Formula, Case, Functional, Remark, "Fermi level, counted upwards from the conduction band minimum, at which the ion takes two electrons and parts into a neutral O vacancy and a distant ion (charge +1) [eV]"
F on O's site in amorphous InGaZnO4 of low density (4.75 g/cm³), "at an O site originally bonded to Ga at 1.82 Å, In at 2.15 Å, In at 2.16 Å", r²SCAN, a learned potential made the glass; not checked against measurements; one site in one model, 0.39